{"compound": "Au self-diffusion along the Σ11 (113)[1-10] symmetric tilt grain boundary in fcc Au", "method": "RPBE", "remark": "the same calculation in r2SCAN missed its lab check", "E_m(V_Au) along [1-10] [eV]": 0.14, "E_m(V_Au) along [33-2] [eV]": 0.40}